CeAg8Se6 in R-3, No. 148; r2SCAN shifted to the HSE06 gap; index of refraction at 589 nm for light polarized perpendicular to the c-axis 3.05; RI at 589 nm (along c) 3.65
ThSF2 in Pmmn, No. 59; r2SCAN shifted to the HSE06 gap; refractive index for 589 nm light polarised parallel to the a-axis 2.19; RI at 589 nm (along b) 2.37; RI at 589 nm (along c) 2.17
TbBO3 in Ama2, No. 40; r2SCAN shifted to the HSE06 gap; refractive index for 589 nm light polarised parallel to the a-axis 1.84; RI at 589 nm (along b) 1.74; RI at 589 nm (along c) 1.77
C4H10N3O5P in P-1, No. 2; r2SCAN+rVV10 shifted to the HSE06 gap; RI at 589 nm (31° from the c axis) 1.48; index of refraction at 22° to the a-axis for a wavelength of 589 nm 1.71; principal refractive index at 589 nm (50° from b) 1.80